First-principles data

GGA-PBEsol run on Co2Au10InSn3 (Cm, monoclinic), FM state finished: cell parameter a = 10.64 angstrom, lattice parameter b = 8.928 angstrom, c-axis lattice parameter = 7.737 angstrom, ρ = 15.14 g/cm3, average nearest-neighbour interatomic distance = 2.758 angstrom, interaxial angle β in the conventional cell = 130.2 deg
r²SCAN+D3(BJ) run on ZrSi3S8 (P-3m1, trigonal) finished: cell parameter a = 6.781 angstrom, c-axis lattice parameter = 5.831 angstrom, ρ = 3.089 g/cm3, average nearest-neighbour interatomic distance = 2.353 angstrom
r²SCAN run on MnCo2Tl3 (P4/mmm, tetragonal) finished: cell parameter a = 3.261 angstrom, c-axis lattice parameter = 10.26 angstrom, ρ = 11.97 g/cm3, average nearest-neighbour interatomic distance = 2.832 angstrom
GGA-PBEsol run on Co3Ni4 (I4/mmm, tetragonal) finished: cell parameter a = 2.438 angstrom, c-axis lattice parameter = 24.38 angstrom, ρ = 9.434 g/cm3, average nearest-neighbour interatomic distance = 2.438 angstrom, shortest Co–neighbor distance in the first coordination shell = 2.438 angstrom, maximum first-shell Co–neighbour separation r_max = 2.443 angstrom
GGA-PBEsol run on FeCuAl (P4/nmm, tetragonal), parallel magnetic moments finished: cell parameter a = 2.917 angstrom, c-axis lattice parameter = 8.426 angstrom, ρ = 6.782 g/cm3, average nearest-neighbour interatomic distance = 2.473 angstrom
r²SCAN run on TaNbCN (R-3m, rhombohedral), uniaxially strained by +2.4% along [0001] finished: cell parameter a = 3.129 angstrom, c-axis lattice parameter = 31.64 angstrom, ρ = 11.14 g/cm3, average nearest-neighbour interatomic distance = 2.200 angstrom, shortest Ta–neighbor distance in the first coordination shell = 2.152 angstrom, maximum first-shell Ta–neighbour separation r_max = 2.311 angstrom
r²SCAN run on SnSi6C3Ge4 (Imm2, orthorhombic) finished: cell parameter a = 3.548 angstrom, lattice parameter b = 3.644 angstrom, c-axis lattice parameter = 36.24 angstrom, ρ = 4.350 g/cm3, average nearest-neighbour interatomic distance = 2.161 angstrom
r²SCAN+D3(BJ) run on CuClI (P-1, triclinic), uniaxially strained by -0.75% along [100] finished: cell parameter a = 4.068 angstrom, lattice parameter b = 6.462 angstrom, c-axis lattice parameter = 6.689 angstrom, ρ = 4.888 g/cm3, average nearest-neighbour interatomic distance = 2.373 angstrom, shortest Cl–neighbor distance in the first coordination shell = 2.283 angstrom
r²SCAN+D3(BJ) run on MoW3Te8 (Pm, monoclinic) finished: cell parameter a = 6.281 angstrom, lattice parameter b = 3.496 angstrom, c-axis lattice parameter = 14.23 angstrom, ρ = 8.866 g/cm3, average nearest-neighbour interatomic distance = 2.739 angstrom
GGA-PBEsol run on Mn3Ge (P6_3/mmc, hexagonal) finished: cell parameter a = 5.086 angstrom, c-axis lattice parameter = 4.106 angstrom, ρ = 8.573 g/cm3, average nearest-neighbour interatomic distance = 2.480 angstrom, shortest Mn–neighbor distance in the first coordination shell = 2.458 angstrom, maximum first-shell Mn–neighbour separation r_max = 2.627 angstrom; vs measured: a = 5.347 Å (D0_19, composition Mn3.4Ge)
GGA-PBEsol run on Co3Cu (P-6m2, hexagonal), +1.6% (0001) biaxial strain finished: cell parameter a = 2.501 angstrom, c-axis lattice parameter = 7.996 angstrom, ρ = 9.218 g/cm3, average nearest-neighbour interatomic distance = 2.433 angstrom, shortest Cu–neighbor distance in the first coordination shell = 2.501 angstrom, maximum first-shell Cu–neighbour separation r_max = 2.522 angstrom
HSE run on KTlPb2Br6 (R3, rhombohedral) finished: cell parameter a = 8.090 angstrom, c-axis lattice parameter = 20.77 angstrom, ρ = 4.813 g/cm3, average nearest-neighbour interatomic distance = 3.097 angstrom